Ag4Cl2IBr (space group Fmm2)
functional: r²SCAN
ΔE vs. I-4 order: 1.447 meV atom⁻¹

Ag2ZnCl4 (space group Ama2)
functional: r²SCAN
remark: doubtful: it includes the strain energy of another functional's geometry
ΔE vs. I-4 order: 36.88 meV atom⁻¹

CuHg2GaS4 (space group Fmm2)
functional: SevenNet-l3i5 (machine-learned potential)
ΔE vs. I-4 order: 14.79 meV atom⁻¹

LiCuAlGaSe4 (space group Ama2)
functional: HSE06
remark: doubtful: it includes the strain energy of another functional's geometry
ΔE vs. I-4 order: 1.887 meV atom⁻¹

Cu2InBSe4 (space group Ama2)
functional: HSE06
remark: doubtful: it includes the strain energy of another functional's geometry
ΔE vs. I-4 order: 39.65 meV atom⁻¹

BeAg2SiS4 (space group P1)
functional: MS1
remark: doubtful: it includes the strain energy of another functional's geometry
ΔE vs. I-4 order: 36.94 meV atom⁻¹

Cd2SnGeP4 (space group P1)
functional: HSE06
remark: doubtful: it includes the strain energy of another functional's geometry
ΔE vs. I-4 order: 59.68 meV atom⁻¹

InGa2AlSb4 (space group Fmm2)
functional: PBEsol+D3
remark: doubtful: it includes the strain energy of another functional's geometry
ΔE vs. I-4 order: 1.981 meV atom⁻¹

Zn2SnGeAs4 (space group Fmm2)
functional: HSE06
remark: doubtful: it includes the strain energy of another functional's geometry
ΔE vs. I-4 order: 8.851 meV atom⁻¹

Hg2SnSiP4 (space group Aem2)
functional: CAM-B3LYP
remark: doubtful: it includes the strain energy of another functional's geometry
ΔE vs. I-4 order: 31.83 meV atom⁻¹

Cd4SeSPo2 (space group Fmm2)
functional: HISS
remark: doubtful: it includes the strain energy of another functional's geometry
ΔE vs. I-4 order: 23.17 meV atom⁻¹

CsRb2ReO4 (space group P-42c)
functional: r²SCAN
ΔE vs. I-4 order: 3.716 meV atom⁻¹

AgCdSbS4 (space group C2), C2 order
functional: PBEsol
ΔE vs. I-4 order: 135.2 meV atom⁻¹

Cd2SnSiAs4 (space group Ama2)
functional: vdW-DF3-opt2
remark: doubtful: it includes the strain energy of another functional's geometry
ΔE vs. I-4 order: 32.43 meV atom⁻¹

LiAgIn2Se4 (space group Fmm2)
functional: optB88-vdW
remark: doubtful: it includes the strain energy of another functional's geometry
ΔE vs. I-4 order: 6.793 meV atom⁻¹

MgCdGe2As4 (space group P1)
functional: optB88-vdW
remark: doubtful: it includes the strain energy of another functional's geometry
ΔE vs. I-4 order: -0.222 meV atom⁻¹

Mg4SeSTe2 (space group Ama2)
functional: HSE06
ΔE vs. I-4 order: 20.48 meV atom⁻¹

CdSnZn2Te4 (space group Aem2)
functional: AM05
remark: doubtful: it includes the strain energy of another functional's geometry
ΔE vs. I-4 order: 2.884 meV atom⁻¹

Ag2InAsS4 (space group Ama2)
functional: r²SCAN
remark: doubtful: the cells may differ in a second way, such as a distortion that only some of them made, so their differences needn't come from the stated change
ΔE vs. I-4 order: -41.78 meV atom⁻¹

Ag2InSbSe4 (space group Ama2)
functional: HSE06
ΔE vs. I-4 order: -16.80 meV atom⁻¹